DFT results

Q: What does PBEsol on r²SCAN geometries give for an extra Ti atom in amorphous SiO2 (mean over cells' lowest sites) (remark: not checked against measurements; a learned potential made the glass)?
A: The (+3/+2) thermodynamic transition level above the valence band edge is 1.17 eV, the (+2/+1) thermodynamic transition level above the valence band edge is 1.68 eV and the (+1/0) thermodynamic transition level above the valence band edge is 3.73 eV.

Q: What does HISS give for interstitial H near the interface of amorphous HfO2 on amorphous Al2O3 (1.9 Å into the amorphous Al2O3 from interface 1, bonded to 1 O at charge +1, bonded to 2 Al at charge -1) (remark: one site in one model; the H stays a proton, with its electrons on the stack's own atoms; not converged with the cell's size; the same calculation in HSE06 missed its lab check)?
A: The effective correlation energy U_eff at charge state 0 is -3.16 eV.

Task: estimate the LAK + defect scattering theory result for interstitial O next to a vacancy of Al in AuAl (space group P21/m) (vacancy on the 2e Al site whose nearest neighbor is Au at 2.59 Å, cell with β = 92°) (remark: not checked against measurements; only metastable, as the same atoms are lower as a pair).
Answer: Δρ0,avg/c in the dilute limit 29.9 μΩ cm per at.%

Q: What does r²SCAN give for a neutral Ni vacancy in NiSi2 (space group Fm-3m) (removed Ni referred to the pure element) (remark: not checked against measurements)?
A: The formation enthalpy is 2.50 eV.

Q: What does r²SCAN give for N on As's site next to interstitial H in zinc-blende GaAs (space group F-43m) (net spin 1 μB at charge 0 and 0 μB at charge -1, in a metastable form at charge 0) (remark: one vibration describes it poorly; the carrier changes its orbital on the way; such barriers missed their lab check, and real ones can be far lower)?
A: The classical electron-capture energy barrier from the crossing of the configuration-coordinate curves, initial charge 0 is 0.27 eV.

Q: What does r²SCAN give for F at a vacancy of Cu near Cu on Al's site in Cu-Al compound CuAl (space group C2/m) (replacing one 4i Al atom whose nearest neighbor is Cu at 2.43 Å, cell with β = 125°)?
A: The ΔV_rel, 240-site supercell is 0.4 Å^3, the nearest defect atom–Al distance is 1.83 Å and the QTAIM charge of the F defect atom is -1.02 e.

Q: What does r²SCAN give for an O atom (bonded to 3 In; 3.21 Å from the defect) at interstitial H (charge +1; as a hydroxyl; nearest metals In at 2.5 Å, In at 2.6 Å, Ga at 2.6 Å, In at 3.0 Å and In at 3.3 Å) in indium gallium oxide (amorphous, 2 In per 1 Ga) (remark: not checked against measurements; a learned potential made the glass; without the cell's charged background, about 0.2 eV higher per unit of positive charge; with the core hole its sign may differ)?
A: The initial-state oxygen 1s core-electron binding energy minus its mean value in the film without defects is -0.12 eV and the O 1s binding energy shift in the initial-state approximation, relative to the same atom without the defect is -0.04 eV.

Task: estimate the harmonic transition-state theory on r²SCAN+rVV10//rev-vdW-DF2 result for the reaction Ir(EtCp)(chd)* → Ir(cyclo[C(CHCH3)CHCHCHCH])(chd)* + H* on Ir(111) precovered with 5.6 CO per nm² (1.61 nm² cell, chd: 1,3-cyclohexadiene) (remark: the same calculation in rev-vdW-DF2 missed its lab check on clean surfaces' barriers; may be too fast, as any rise to the separated fragments isn't counted).
Answer: log10(k1/s⁻¹), forward step, T = 200 °C 6.0, log10(k1/s⁻¹), forward step, T = 300 °C 7.2 and log10(k1/s⁻¹), forward step, T = 400 °C 8.0